formula & case & method & shortest bond from adsorbate Mo to surface C [Å] \\
\hline
adsorbed MoO2Cl2 on clean TiC(100) & molecular adsorption, coverage 0.82 nm⁻² & vdW-DF2 & 1.90 \\